fluorite-type PtSn2, point defect Y(Pt), sublattice concentration 1/8 by r2SCAN → unit-cell parameter a 6.577 Å, average bond length at the dopant site (8 nearest neighbors) 3.015 Å, relative variation of the volume per atom 4.516 %
In2S5 in Cc, neutral S vacancy (site 3 of 5), 28-atom cell, In-rich by AM05 (remark: doubtful: it includes the strain energy of another functional's geometry) → formation energy -0.1 eV
Cs5AuAs2 in R-3m, rhombohedral, (11-20) surface plane, 12.3 Å thin film by HSE06 → calculated band-gap energy 0.6 eV
beta-W-type Nb3In, point defect Pb(In), sublattice concentration 1/8 by MS2 → N(E) within ~0.4 eV of EF 1.268 states/eV per atom